RuO4 adsorbed on a full inhibitor layer of trimethoxy(phenyl)silane (bound by SiPh(OMe)3 + H* → SiC8H11O2* + CH4O; 2.1 per nm²) on a-SiO₂ with a surface OH coverage of 4.1 per nm² (surface cell area 1.45 nm²) was studied in transition-state theory on rev-vdW-DF2//r2SCAN+rVV10 (remark: not checked against measurements; one patch of a glass that a learned potential made; the slab has a lower form; with estimated vibrations), where its Arrhenius parameter Ea of molecular desorption at 250 °C equals 0.30 eV, its log10 of the rate constant for non-dissociative desorption in s⁻¹ at 150 °C equals 11.8, its log10 of the rate constant for non-dissociative desorption in s⁻¹ at 250 °C equals 12.5 and its log10 of the rate constant for non-dissociative desorption in s⁻¹ at 350 °C equals 13.0.

Si on Hf's site next to interstitial H in monoclinic HfO2 [P21/c] (charge +1, C1 symmetry, local vibrational mode: the 2nd highest of 6, a bend or wag of H across its bond to O) was studied in r2SCAN, where its KE(defect H)/KE(mode) equals 0.94 and its fractional contribution to the kinetic energy of the mode from one oxygen atom located 0.99 Å from the defect hydrogen equals 0.03.